crystal & case & theory & remark & E$_{ads}$ of the molecule (negative = bound) [eV] \\
\hline
a-HfO$_2$ with an OH site density of 6.7 sites/nm² & (cyclopentadienyl)tris(dimethylamido)hafnium adsorbed on a full inhibitor layer of 1,2,4-triazole (bound by triazole + OH* → C2H2N3* + H2O; 4.2 per nm²), less one molecule per cell,, 1.19 nm² cell & optB88-vdW//r2SCAN+rVV10 & not checked against measurements; one patch of a glass that a learned potential made & -1.22 \\